| crystal | symmetry | method | surface energy σ [J m-2] |
|---|---|---|---|
| monoclinic CuCaGe2O6 (1 1 0) surface | C2/c, #15 | r2SCAN+U+rVV10 | 1.1 |
| orthorhombic Sr3BSbN2 (1 0 0) surface | P2_12_12_1, #19 | r2SCAN+rVV10 | 0.7 |